According to r2SCAN+rVV10, Cr2Te2BrCl (Pmm2, No. 25) (T/K = 600) has a cubic forces at classical thermal displacements percent of harmonic of 27, a four phonon percent of heat carrying phonons scattering of 16 and a tunnelling percent of conductivity of 2. At the r2SCAN+rVV10 level, Ba2PCl (R-3m, No. 166) (T/K = 300) shows a lattice thermal conductivity within one 100 nm grain (a) of 2.6 W/(m K), a lattice thermal conductivity within one 100 nm grain (b) of 2.6 W/(m K) and a lattice thermal conductivity within one 100 nm grain (c) of 1.2 W/(m K). According to DFT (r2SCAN), BaGa2O(BO3)2 (R32) has a largest electrons' part of the Pockels coefficient of 1.18 pm/V. At the DFT (r2SCAN) level, CdZn3O4 (Pmn21, No. 31) shows an electron Frohlich coupling of 0.582, an electron polaron binding of 38 meV, an electron polaron mass of 0.17 m_e, a hole Frohlich coupling of 1.81, a hole polaron binding of 119 meV and a hole polaron mass of 2.6 m_e.